Calculated properties

compound  space group  case  theory  DOS near EF (about ±0.4 eV) [states/eV per atom]
Ca₂IrO₄  Cmce  under 8 GPa pressure  MN15-L  0.445